Computed values

compound & symmetry & system & method & CBM depth below vacuum [eV] \\
\hline
In4AsP3 & P-43m & (110) surface, ending in In2AsP over In2P2, from the bulk band edges & r2SCAN+rVV10 & 4.5 \\
YbTaO$_{4}$ (ytterbium orthotantalate) & P2/c, no. 13 & (11$\bar{1}$)-oriented surface, O termination above 2 O, from the bulk band edges & r2SCAN & 6.3 \\